First-principles data

r2SCAN gives Mg-substituted InAs (F-43m, 1.56% Mg occupancy on the In site, 2.8×10²⁰ cm⁻³) (periodic doping, neutral charge state, lattice vectors held at pristine r2SCAN+rVV10 values, SOC off) (remark: not checked against measurements) a band velocity at EF normalised to the undoped value after correction for band folding by the dopant array of 0.98, a Bloch spectral weight of the unfolded band at the Fermi level EF of 99 %, a Mg-derived fraction of the band at the Fermi level EF of 0.2 % and a replaced-atom character of the undoped band at the Fermi surface of 0.4 %.

TASK on r²SCAN geometries predicts that B-substituted SiGe (F-43m, 1.56% B occupancy on the Si site, 3.7×10²⁰ cm⁻³) (ordered-alloy model without spin-orbit coupling, periodic arrangement of neutral dopant atoms, undoped bulk r2SCAN cell dimensions) (remark: not checked against measurements) has a band velocity at EF normalised to the undoped value after correction for band folding by the dopant array of 1, a Bloch spectral weight of the unfolded band at the Fermi level EF of 99 %, a B-derived fraction of the band at the Fermi level EF of 1.0 % and a replaced-atom character of the undoped band at the Fermi surface of 0.6 %.

r2SCAN predicts that the R3m phase of InGaZnO4 with hafnium impurities occupying 4% of the gallium lattice sites (4.9×10²⁰ per cm³) (crystal with separate Ga and Zn layers, neutral dopants in a periodic supercell, undoped r2SCAN lattice parameters, without SOC) (remark: not checked against measurements) has a band velocity at EF normalised to the undoped value after correction for band folding by the dopant array of 0.99, a Bloch spectral weight of the unfolded band at the Fermi level EF of 99 %, a Hf-derived fraction of the band at the Fermi level EF of 0.4 % and a replaced-atom character of the undoped band at the Fermi surface of 0.6 %.

r2SCAN predicts that monoclinic β-Ga2O3 (C2/m) with 8.33% of the Ga atoms replaced by In (3.2×10²¹ cm⁻³) (r2SCAN cell dimensions of the dopant-free crystal, periodic neutral dopants on 6-coordinate sites with O ligands, spin-orbit effects excluded) (remark: not checked against measurements) has a relative conduction band velocity at EF assuming one electron per dopant (doped over undoped, with the dopant-array band-folding correction) of 1, an unfolded conduction band (CB) weight at the Fermi level for an electron density equal to the dopant density of 98 %, an In character of the conduction band at the Fermi level corresponding to one electron per dopant of 6.5 % and a projection of the pristine host conduction band onto the atom the dopant replaces, at the Fermi energy assuming one electron per dopant of 4.0 %.

r2SCAN predicts that monoclinic β-Ga2O3 (C2/m) with 4.17% of the Ga atoms replaced by La (1.6×10²¹ cm⁻³) (neutral impurity under periodic boundary conditions, site surrounded by 6 O, site-symmetry group m (Cs), cell held at the undoped r2SCAN lattice, without spin-orbit coupling) (remark: not checked against measurements) has a relative conduction band velocity at EF assuming one electron per dopant (doped over undoped, with the dopant-array band-folding correction) of 1, an unfolded conduction band (CB) weight at the Fermi level for an electron density equal to the dopant density of 91 %, a La character of the conduction band at the Fermi level corresponding to one electron per dopant of 0.7 % and a projection of the pristine host conduction band onto the atom the dopant replaces, at the Fermi energy assuming one electron per dopant of 2.0 %.

LAK on r²SCAN geometries predicts that InAs (F-43m) with Si on 6.25% of the In sites (1.1×10²¹ cm⁻³) (periodic array of neutral dopants, at the undoped r2SCAN+rVV10 lattice, no spin-orbit coupling) (remark: not checked against measurements) has a band velocity at EF normalised to the undoped value after correction for band folding by the dopant array of 0.96, a Bloch spectral weight of the unfolded band at the Fermi level EF of 81 %, a Si-derived fraction of the band at the Fermi level EF of 7.1 % and a replaced-atom character of the undoped band at the Fermi surface of 3.3 %.

TASK on r²SCAN geometries gives SnO2:P (P42/mnm, 6.25% of the Sn sublattice, [P] = 1.7×10²¹ cm⁻³) (neutral dopants in a periodic supercell, undoped r2SCAN lattice parameters, without SOC) (remark: not checked against measurements) a band velocity at EF normalised to the undoped value after correction for band folding by the dopant array of 1.01, a Bloch spectral weight of the unfolded band at the Fermi level EF of 94 %, a P-derived fraction of the band at the Fermi level EF of 3.5 % and a replaced-atom character of the undoped band at the Fermi surface of 3.3 %.

r2SCAN gives heavily Ga-doped 4H-SiC (P6_3mc) with 2.78% substitution on the C sublattice (1.3×10²¹ cm⁻³) (neutral dopant in a periodic supercell, hexagonal site with 4 Si neighbors, undoped r2SCAN lattice parameters, 3m site symmetry, without SOC) (remark: not checked against measurements; another form is close in energy, and other methods may prefer it) a band velocity relative to the undoped band's (corrected for the array's band folding, valence band, at the level that one hole per dopant would reach) of 0.92, a surviving spectral weight of the unfolded band (VB, at the energy for 1 hole/dopant) of 73 %, a share of the band on Ga (valence band, at the level that one hole per dopant would reach) of 0.7 % and a share of the band on the replaced atom before doping (valence band, at the level that one hole per dopant would reach) of 2.1 %.